First-principles data

* FeCoNi2 (space group Cmmm): r²SCAN μ_Fe 3.02 Bohr magnetons, μ_Co 2.01 Bohr magnetons, μ_Ni 0.79 Bohr magnetons
* Cu3Al4PaO12 (space group #204): r²SCAN μ_Cu 0.47 Bohr magnetons, μ_O 0.05 Bohr magnetons
* Y2Fe2Ni15 (space group R-3m): r²SCAN μ_Y -0.11 Bohr magnetons, μ_Fe 2.99 Bohr magnetons
* Mn8PoO16 (space group #2): r2SCAN+U μ_Po -0.05 Bohr magnetons
* Ca2ZnPtO6 (space group P21/c): r²SCAN μ_Pt 0.56 Bohr magnetons
* TlCaCeBr6 (space group P-31c): r2SCAN+U μ_Ce 1.01 Bohr magnetons
* RbGdCuTe3 (space group #63): r2SCAN+rVV10 μ_Gd 7.02 Bohr magnetons, μ_Cu -0.05 Bohr magnetons
* KPtTeO6 (space group #149): r²SCAN μ_Pt 0.30 Bohr magnetons
* CuHgCr4S8 (space group #216): r²SCAN μ_Cu -0.20 Bohr magnetons, μ_Cr 2.75 Bohr magnetons
* Al6Am4PoO12 (space group #217): r²SCAN μ_Am 6.19 Bohr magnetons, μ_Po -0.06 Bohr magnetons
* NaV2Br8 (space group #12): r2SCAN+U+rVV10 μ_V 1.48 Bohr magnetons
* LiCm2OsO6 (space group P21/c): r²SCAN Cm magnetic moment 6.33 Bohr magnetons, μ_Os -1.31 Bohr magnetons